With r2SCAN meta-GGA, we obtain for Ca3Ga2O6 [I4/mmm] a V/N of 12.3 Å³ per atom.

Calculations on Sr12Si3GeO4 [Pm] (-1.5% uniaxial strain along [001]) with r2SCAN meta-GGA yield a maximum first-shell Sr–neighbour separation r_max of 2.570 Å and an average Poisson strain of 0.310 %.